With r2SCAN, we obtain for Ca2ScInO5 (space group Cmc21) an E_hull of 105 meV per atom, an E_coh per atom of 5.68 eV atom⁻¹ and a density of 4.38 g/cm^3. Calculations on Hg3O2(SO4) (space group P3121) with r2SCAN+rVV10 yield a VB1–VB2 splitting of 0.06 eV. With r2SCAN, we obtain for LiP5 (space group Pna21) an electron mass parallel to the c-axis of 0.26 m0, a conduction-band effective mass along b of 0.64 m0 and an effective mass of electrons along the crystallographic a axis of 1.0 m0. Calculations on Na2NpGeTe4 (space group P2/m) with r2SCAN+rVV10 yield an average volume per atom of 31 Å^3/atom.